| Crystal | Space group | System | Method | Theoretical bandgap energy [eV] | measured |
|---|---|---|---|---|---|
| ordered Ge0.75Si0.25 | P3m1, trigonal | +1% (0001) biaxial strain | evGW0@r²SCAN | 0.67 | - |
| PbO2 | C2/m, monoclinic | at p = 6 GPa | HSE06 | 0.34 | PbO2 (β, P42/mnm) at ambient pressure: optical gap = 1.7 eV |
| SnGeMnTe4 | Cm, monoclinic | - | rVV10 | 0.00 | - |
| BiCaAsO6 | P312, trigonal | +0.5% (11-20) biaxial strain | SG4 | 1.73 | - |
| pyrite-type PtP2 | Pa-3 | - | HISS+SOC | 2.25 | - |
| TlO3Br | R3m, rhombohedral | - | DD-RSH-CAM | 6.10 | - |
| Y3B2 | R-3m | on the lattice of Y3C2 | HSE06+D3(BJ) | 0.00 | - |
| GaAuLi2 | F-43m, cubic | - | HSE06 | 0.00 | - |
| InAl3NP3 | Cm, monoclinic | - | HSE06 | 1.41 | - |
| Cu4AgTi | F-43m, cubic | sheared by +3% between the [001] and [110] axes | PBEsol | 0.00 | - |
| Ca2SbN3 | C2/c, monoclinic | - | HSE06 | 2.51 | - |
| Mn3ZnS2Te2 | Pm | +2.4% shear strain between [001] and [010] | HLE16 | 1.85 | - |